Calculated properties

Compound; Space group; Case; Theory; Remark; Pt–F nearest-neighbour bond length for charge +2 [Å]; Pt–F nearest-neighbour bond length for charge +1 [Å]; Pt–F nearest-neighbour bond length for charge 0 [Å]; Pt–Al nearest-neighbour bond length for charge -2 [Å]
alpha-aluminium fluoride; R-3c, #167; Pt in an interstitial position (Pt(i)); HSE; this charge state isn't settled; 2.18; 2.15; 2.02; 2.28